Simulation summary

Ruthenium in an interstitial position (Ru$_{i}$) in monoclinic HfO$_2$ (No. 14) (defect charge of 0) was studied in r2SCAN meta-GGA (remark: such values missed their lab check), where its average initial-state O 1s core-level shift (CLS, binding-energy scale) from pristine bulk for 2 atoms in the shell 2.1 Å from the defect center, lower in value of the shell's 2 environments equals 0.58 eV, its oxygen 1s initial-state chemical shift in binding energy, referenced to the perfect lattice and averaged over the 2 atoms in the higher-valued of 2 distinct sets lying 2.1 Å from the centre of the defect equals 0.66 eV, its initial-state ΔBE(O 1s) vs. defect-free crystal (single atom at r = 2.7 Å from defect center) equals -0.09 eV, its initial-state ΔBE(O 1s) vs. defect-free crystal (single atom at r = 2.9 Å from defect center) equals -0.15 eV, its O 1s core-electron binding energy shift ΔCEBE referenced to defect-free bulk (initial-state model, mean of 2 atoms at a distance of 3.2 Å from the defect centre) equals -0.04 eV and its initial-state ΔBE(O 1s) vs. defect-free crystal (single atom at r = 3.3 Å from defect center) equals 0.03 eV.